Calculated properties

DFT-LDA predicts that hexagonal intermetallic ScCuAgAl3 (P6_3/mmc) (remark: doubtful: it includes the strain energy of another functional's geometry) has a ΔH_mix relative to ScCu2Al3 (P6/mmm) and ScAg2Al3 (P6/mmm) of 23.29 meV/atom.